Computed values

dhcp FeH (space group No. 194)
functional: r²SCAN
net magnetic moment μ: 1.29 μ_B/atom
observed: FeH (ε' (double hcp), P63/mmc): saturation moment per atom 1.1 μB (0 K, approximate, x about 1)

RaMnGaN₄ (space group No. 82)
functional: r²SCAN
net magnetic moment μ: 0.00 μ_B/atom

Tl₃AsO₄ (space group No. 147)
functional: r2SCAN+rVV10
net magnetic moment μ: 0.00 μ_B/atom

NaYb₃N (space group No. 194)
functional: r2SCAN+rVV10
remark: the magnetic order is undecided
net magnetic moment μ: 0.08 μ_B/atom

LiCaPdH3 (space group P63/mmc)
functional: r²SCAN
net magnetic moment μ: 0.00 μ_B/atom

Sr₂Ga₂S (space group No. 166)
functional: r²SCAN
net magnetic moment μ: 0.00 μ_B/atom

LaRh (space group No. 198)
functional: r2SCAN+rVV10
net magnetic moment μ: 0.00 μ_B/atom

Hf6OsBi2 (space group P-62m)
functional: r²SCAN
net magnetic moment μ: 0.00 μ_B/atom

NaIr2As2 (space group I4/mmm)
functional: r²SCAN
net magnetic moment μ: 0.00 μ_B/atom

pyrochlore-type WO₃
functional: r2SCAN+rVV10
net magnetic moment μ: 0.00 μ_B/atom

LiCa2PtN2 (space group Pmmm)
functional: GGA-PBEsol
net magnetic moment μ: 0.00 μ_B/atom

UVO₅ (space group No. 57)
functional: r2SCAN+rVV10
remark: the magnetic order is undecided
net magnetic moment μ: 0.00 μ_B/atom

MgThN2 (space group I41/amd)
functional: r²SCAN
net magnetic moment μ: 0.00 μ_B/atom

MgIn₂S₄ (space group No. 164)
functional: r2SCAN+rVV10
net magnetic moment μ: 0.00 μ_B/atom

Li₂Ti₃CuBi₃ (space group No. 193)
functional: r2SCAN+rVV10
net magnetic moment μ: 0.00 μ_B/atom

LiAg (space group No. 62)
functional: r²SCAN
net magnetic moment μ: 0.00 μ_B/atom

ZnAl2S4 (space group R-3m)
functional: r2SCAN+rVV10
net magnetic moment μ: 0.00 μ_B/atom

V2AuC (space group P63/mmc)
functional: r²SCAN
net magnetic moment μ: 0.00 μ_B/atom

NaYPt₂Sb₂ (space group No. 194)
functional: r²SCAN
net magnetic moment μ: 0.00 μ_B/atom

Pt₂CuIn (space group No. 139)
functional: r²SCAN
net magnetic moment μ: 0.00 μ_B/atom

Cd(OH)F (space group P212121)
functional: r²SCAN
net magnetic moment μ: 0.00 μ_B/atom

Na₂Ga₃N₃ (space group No. 156)
functional: r²SCAN
net magnetic moment μ: 0.00 μ_B/atom

LiBaAuBiP (space group No. 129)
functional: GGA-PBE
net magnetic moment μ: 0.00 μ_B/atom

β-SrCN₂
functional: r²SCAN
net magnetic moment μ: 0.00 μ_B/atom